First-principles data

Q: What does r2SCAN+rVV10 give for CsDyZnSe3 (Cmcm)?
A: The Cs root mean square displacement (1D RMSD) at 298 K is 0.147 angstrom, the Dy root mean square displacement (1D RMSD) at 298 K is 0.100 angstrom, the Zn root mean square displacement (1D RMSD) at 298 K is 0.115 angstrom and the Se root mean square displacement (1D RMSD) at 298 K is 0.103 angstrom.

Q: What does r2SCAN give for Sr2TaN3 (C2/c)?
A: The highest polar longitudinal optical phonon frequency is 966 cm⁻¹.

Q: What does r2SCAN+U give for Cr2P4O13 (chromium(III) tetraphosphate) (P2_1/c)?
A: The r.m.s. amplitude of vibration of chromium parallel to the a axis at 298 K is 0.059 angstrom, the RMS atomic displacement (Cr, b axis, 298 K) is 0.060 angstrom, the u_rms,∥c(Cr, 298 K) is 0.065 angstrom, the r.m.s. amplitude of vibration of phosphorus parallel to the a axis at 298 K is 0.066 angstrom, the RMS atomic displacement (P, b axis, 298 K) is 0.066 angstrom and the u_rms,∥c(P, 298 K) is 0.062 angstrom.

Task: estimate the r2SCAN+rVV10 result for CuGaTeSe (I2_12_12_1).
Answer: F_vib including zero-point energy at 50 K 26 meV per atom, F_vib including zero-point energy at 100 K 21 meV per atom, F_vib including zero-point energy at 200 K -3 meV per atom, F_vib including zero-point energy at 298 K -37 meV per atom, F_vib including zero-point energy at 600 K -185 meV per atom and F_vib including zero-point energy at 1000 K -442 meV per atom